DFT results

## MgPbPd₄SnY (space group C2/m)
r²SCAN results
shortest Pd–neighbor distance in the first coordination shell: 2.645 angstrom
distance from Pd to its farthest first-shell neighbor: 3.562 angstrom

## Pd₈Sn₃ (space group C2/m)
r²SCAN results
shortest Pd–neighbor distance in the first coordination shell: 2.714 angstrom
distance from Pd to its farthest first-shell neighbor: 3.011 angstrom

## Co₃Fe₅NiPd (space group Cm)
GGA-PBEsol results
shortest Pd–neighbor distance in the first coordination shell: 2.474 angstrom
distance from Pd to its farthest first-shell neighbor: 2.830 angstrom

## PbPd₈Sn₃ (space group Pm)
r²SCAN results
shortest Pd–neighbor distance in the first coordination shell: 2.659 angstrom
distance from Pd to its farthest first-shell neighbor: 3.293 angstrom